Computed values

According to rev-vdW-DF2, a two-dimensional crystal of MoSe$_2$ (uniaxial strain of +1% parallel to the shortest primitive vector) (remark: without LO-TO splitting) has a top optical phonon of 343 cm-1.
According to GGA-PBEsol, CaMgFeH$_6$ (space group F$\bar{4}$3m) (biaxial ε$_∥$ = -1.5%, (110) plane) (remark: without LO-TO splitting) has a top optical phonon of 1823 cm-1.